First-principles data

- ZnPd3Sr4 in No. 25: r2SCAN interband ε2 at 3 eV 7.0, interband ε2 at 5 eV 2.9
- Hf3N in No. 167: r2SCAN 5d-projected local density of states at the Fermi level per eV per hafnium atom 0.75, 2p-projected local density of states at the Fermi level per eV per nitrogen atom 0.13